Simulation summary

| Compound | Space group | System | Method | Remark | Formation energy [eV] |
|---|---|---|---|---|---|
| trigonal BaSrZn2SiSn | P3m1 | neutral zinc self-interstitial, 24-atom cell, from the pure elements | r²SCAN+SOC | doubtful: it includes the strain energy of another functional's geometry | 0.92 |
| orthorhombic Hf3NbCN2 | Imm2 | neutral niobium vacancy, 35-atom cell, from the pure elements | r²SCAN+SOC | doubtful: it includes the strain energy of another functional's geometry | 3.50 |
| Mg6CdZnO8 | Cmmm | neutral H interstitial, 32-atom cell, from the pure elements | r²SCAN+rVV10 | - | 3.11 |
| tetragonal ScBiSe | P4/nmm | neutral bismuth on the selenium site, 24-atom cell, from the pure elements | MACE-MPA-0 (machine-learned potential) | - | 2.06 |
| orthorhombic InGaAsSb | Pmn2_1 | neutral arsenic vacancy, 32-atom cell, from the pure elements | DFT-HSE06 | doubtful: it includes the strain energy of another functional's geometry | 3.22 |
| Ca2Cu4ZnSi3 | P-4m2 | neutral Cu-on-Si antisite (4-fold site), 30-atom cell, from the pure elements | DFT-r2SCAN | - | 0.95 |
| tetragonal Pd2AgCu5 | I4/mmm | neutral silver on the copper site (next to 2 Ag, 6 Cu and 4 Pd), 32-atom cell, from the pure elements | DFT-HSE06 | doubtful: it includes the strain energy of another functional's geometry | 0.47 |
| trigonal Sn3Ge3Se5Te | P3m1 | neutral tin vacancy (site 1 of 3), 36-atom cell, from the pure elements | DFT-PBEsol | - | 0.89 |
| tetragonal Ca2Pt4NiGe3 | P-4m2 | neutral hydrogen interstitial, 30-atom cell, from the pure elements | r²SCAN+SOC | doubtful: it includes the strain energy of another functional's geometry | -0.04 |
| monoclinic Ti4NbAl5 | Cm | neutral niobium self-interstitial, 30-atom cell, from the pure elements | vdW-DF2 | doubtful: it includes the strain energy of another functional's geometry | 3.06 |
| orthorhombic GaAl2P2Sb | Imm2 | neutral antimony on the gallium site, 30-atom cell, from the pure elements | DFT-r2SCAN | - | 2.27 |
| BaFeCoP2 | I-4m2 | neutral Ba vacancy, 25-atom cell, from the pure elements | DFT-PBEsol | - | 2.63 |
| orthorhombic ScNbB3 | Cmcm | neutral boron vacancy (site 1 of 3), 50-atom cell, from the pure elements | DFT-HSE06 | doubtful: it includes the strain energy of another functional's geometry | 3.50 |
| trigonal Sc6PtTe2 | P31m | neutral platinum on the scandium site (11-fold site), 27-atom cell, from the pure elements | SevenNet-l3i5 (machine-learned potential) | - | -0.77 |
| tetragonal RhPtCu2 | P4/mmm | neutral rhodium vacancy, 32-atom cell, from the pure elements | DFT-HSE06 | doubtful: it includes the strain energy of another functional's geometry | 0.47 |
| tetragonal ordered Cd0.25Zn0.75Te | P-4m2 | neutral zinc vacancy (site 1 of 2), 32-atom cell, from the pure elements | DFT-HSE06 | doubtful: it includes the strain energy of another functional's geometry | 3.30 |
| TiWPt2Si4 | P4/mmm | neutral W vacancy, 32-atom cell, from the pure elements | r²SCAN+SOC | - | 0.85 |
| monoclinic MgZnGa4O8 | C2/m | neutral gallium vacancy (4-fold site), 28-atom cell, from the pure elements | DFT-r2SCAN | - | 9.38 |
| tetragonal TiRuZn | I4mm | neutral zinc on the ruthenium site, 27-atom cell, from the pure elements | BLYP | doubtful: it includes the strain energy of another functional's geometry | 1.62 |
| orthorhombic LaIr2Al3 | Cmcm | neutral aluminum on the lanthanum site, 24-atom cell, from the pure elements | DFT-PBEsol | - | 2.34 |
| tetragonal Ni5Cu4 | I4/mmm | neutral copper on the nickel site (next to 6 Cu and 6 Ni), 27-atom cell, Ni-rich | DFT-PBEsol | - | -0.17 |
| ScGa2AlN4 | Cmmm | neutral Al vacancy, 32-atom cell, from the pure elements | SevenNet-0+D3(BJ) (machine-learned potential) | - | 8.35 |
| monoclinic BaLaNiBiO6 | Cm | neutral bismuth on the lanthanum site, 40-atom cell, from the pure elements | SCAN+rVV10 | doubtful: it includes the strain energy of another functional's geometry | 6.87 |
| rhombohedral MgCdZn5O7 | R3m | neutral copper interstitial, 42-atom cell, from the pure elements | r²SCAN+D3(BJ)-ATM | - | 2.42 |